1. W₂Mo intermetallic [P3̄m1, trigonal], (101̄0) surface plane, 15.4 Å film: GGA-PBEsol mean nearest-neighbour distance 2.637 Å, height difference between the highest and lowest nuclei in the film 13.78 Å, minimum interatomic distance 2.529 Å
2. Al₃P₂As [Imm2, orthorhombic]: HSE06@PBE calculated bandgap 2.18 eV
3. Fe2Co3Al [P4/mmm]: GGA-PBE DOS within ~0.2 eV of E_F 0.455 states/eV per atom, G_Hill 97.50 GPa, Young's modulus (Voigt–Reuss–Hill average) 247.8 GPa, elastic modulus C11 260.1 GPa, elastic modulus C12 139.9 GPa, elastic modulus C13 138.2 GPa
4. zinc-blende ZnSe [F-43m], (110) surface, 6.1 Å film: MACE-MPA-0+D3(BJ) (machine-learned potential) surface energy 0.57 J/m2 [measured: surface energy = 0.6 J/m² ((110) face, fracture energy, fracture experiments)]
5. NbMo₂ intermetallic [P3̄m1, trigonal]: WC DOS within ~0.2 eV of E_F 0.865 states/eV per atom
6. silver indium chloride AgInCl₄ [C2/m, monoclinic], nanosheet, 2 layers: HSE06 calculated lowest direct bandgap 3.378 eV
7. (010)-oriented LiSbSe₂ surface [P2₁/m, monoclinic], 17.2 Å film: GGA-PBE (remark: doubtful) surface energy 0.04 J/m2
8. C49 TiSi₂ [Cmcm, orthorhombic]: revPBE DOS within ~0.2 eV of E_F 0.262 states/eV per atom